Computed values

According to DFT-PBE, Mo5B6 [Cmmm, orthorhombic] (constrained to the Ta5B6 lattice) has a density of states within about 0.4 eV of the Fermi energy of 0.476 states/eV per atom. At the DFT-PBEsol level, HfZrTi2Si2Ge2 [Pm, monoclinic] shows a density of states within about 0.4 eV of the Fermi energy of 0.374 states/eV per atom. According to DFT-PBE, MoReS2Te2 [Imm2, orthorhombic] ((010) biaxial strain, ε = +1%) has a density of states within about 0.4 eV of the Fermi energy of 0.409 states/eV per atom. According to PBE+D3(BJ), Sn2Mo2S7Se [P3m1] (+1.5% uniaxial strain along [11-20]) has a density of states within about 0.4 eV of the Fermi energy of 0.190 states/eV per atom, a strain energy E_s of 1.865 meV atom⁻¹ and a longitudinal stress in uniaxial tension (+) or compression (−) of 1.996 GPa.